First-principles data

Compound	Case	Functional	Result
exit-channel complex of the gas-phase RuF5 + TiCl4 → RuClF4 + TiCl3F ligand exchange	S = 3/2	ωB97X-D3(BJ)	Ti-F distance (bond that the reaction forms) 1.73 Å; Ti-F Mayer bond order (bond that the reaction forms) 1.07
saddle point for the gas-phase Ti(CH3O)F3 + CH3OH → Ti(CH3O)2F2 + HF protonolysis reaction	on the singlet potential energy surface	ωB97X-D3(BJ)	Ti-F distance (breaking bond) 2.16 Å; Ti-F Mayer bond order (breaking bond) 0.40; H-O distance (breaking bond) 1.22 Å; H-O Mayer bond order (breaking bond) 0.41; Ti-O distance (forming bond) 1.94 Å; Ti-O Mayer bond order (forming bond) 0.64